Formula, Space group, Case, Theory, Remark, Result
ordered Hf0.5Zr0.5O2, Cmmm, Si-on-Hf substitution (Si_Hf), DD-RSH-CAM, this charge state isn't settled, "distance from the Si atom to its nearest neighbour, O (charge +4) 1.59 Å; displacement of the Si atom from the lattice site (charge +4) 0.79 Å; distance from the Si atom to its nearest neighbour, O (charge +3) 1.61 Å; displacement of the Si atom from the lattice site (charge +3) 0.70 Å; distance from the Si atom to its nearest neighbour, O (charge 0) 1.84 Å; displacement of the Si atom from the lattice site (charge 0) 0.00 Å"
amorphous InGaZnO_x (In/Ga/Zn molar ratio 3/2/1), -, "In atom (bonded to 5 O; 3.81 Å from the defect) at interstitial H (charge +1; as a hydroxyl; nearest metals Zn at 2.4 Å, Ga at 2.5 Å, In at 2.6 Å, In at 2.9 Å and Ga at 3.0 Å)", r2SCAN, "not checked against measurements; a learned potential made the glass; without the cell's charged background, about 0.2 eV higher per unit of positive charge; with the core hole its sign may differ", initial-state In 1s binding-energy shift (relative to its element's mean in the defect-free film) 0.11 eV; initial-state In 1s binding-energy shift (relative to the same atom without the defect) 0.08 eV